DFT results

According to PBEsol, Cu$_{2}$TlSe$_{2}$O$_{10}$ (C2/m, no. 12) ((001)-plane biaxial strain: -3%) (remark: doubtful) has an energy difference ΔE with respect to the unstrained lattice of 5.137 meV per atom and an avg. in-plane stress (+ = tension) of -1.631 GPa.